First-principles data

Compound & Symmetry & System & Functional & Remark & Surface energy γ [J/m^2] \\
\hline
yttrium silicide YSi$_{3}$ & I4/mmm & (101) surface plane & r²SCAN & - & 0.89 \\
calcium zinc phosphide CaZn$_{2}$P$_{2}$ & P$\bar{3}$m1 & (10$\bar{1}$1) surface plane & r²SCAN+rVV10 & - & 0.71 \\
LaNi$_{4}$O$_{12}$Sb$_{3}$ & P1 & (1$\bar{1}$2) surface plane & r²SCAN & may be polar & 1.11 \\
scandium tungsten silicide Sc$_{2}$W$_{3}$Si$_{4}$ & Pnma & (100) surface plane & r²SCAN & - & 2.22 \\
nickel arsenide Ni$_{2}$As & P$\bar{6}$2m & (30$\bar{3}$2) surface plane, spin polarization neglected & r²SCAN & - & 0.96 \\
ScWSi & P-62m & (21-31) surface & r²SCAN & - & 2.18 \\
trigonal kalsilite (AlKO$_{4}$Si) & - & (0001) surface plane & r²SCAN+rVV10 & may be polar & 1.64 \\
La-Ni-Ag compound La$_{2}$Ni$_{2}$Ag & Immm & (112) surface plane, spin polarization neglected & r²SCAN+rVV10 & - & 1.07 \\
Y2NiGaSn5 & Amm2 & (115) surface, no spin & r²SCAN & - & 0.88 \\
Cu7PdP8N16 & I-4 & (114) surface & r²SCAN & may be polar & 1.48 \\
silver bismuth selenide Ag$_{3}$BiSe$_{4}$ & C2/m & (021) surface plane & r²SCAN+rVV10 & - & 0.58 \\
SSe$_{3}$Ti$_{3}$ & P6$_{3}$/m & (11$\bar{2}$0) surface plane & r²SCAN & - & 0.78 \\
thallium thorium telluride Tl$_{2}$ThTe$_{3}$ & P2$_{1}$/m & (100) surface plane & r²SCAN+rVV10 & - & 0.25 \\
iridium silicide Ir$_{4}$Si$_{5}$ & P2$_{1}$/m & (001) surface plane & r²SCAN+rVV10 & - & 2.28 \\
Ir32In15AlB32 & C2/m & (11-1) surface & r²SCAN & - & 1.36 \\
neodymium platinum silicide NdPtSi & I4$_{1}$md & (110) surface plane & r²SCAN & - & 1.30 \\
Fe-Ni compound FeNi$_{8}$ & I4/mmm & (110) surface plane & r²SCAN & - & 2.59 \\
AsBaCdF & P4/nmm & (102) surface plane & r²SCAN+rVV10 & - & 0.63 \\
HHf$_{2}$Sb$_{2}$ & C2/m & (001) surface plane & r²SCAN & - & 0.95 \\
niobium gallium antimonide Nb$_{5}$GaSb$_{2}$ & I4/mcm & (101) surface plane & r²SCAN & - & 1.70 \\
YAlC & Cmcm & (130) surface & r²SCAN+D4 & - & 1.48 \\
Ba-Pt-Sn-Bi compound BaPt$_{2}$SnBi & P2$_{1}$/m & (101) surface plane & r²SCAN+rVV10 & - & 0.95 \\
Ti5Ir & Cmmm & (041) surface & r²SCAN & - & 2.14 \\
Mg-Zr-Ir compound Mg$_{2}$ZrIr$_{3}$ & Cmmm & (110) surface plane & r²SCAN & - & 2.24 \\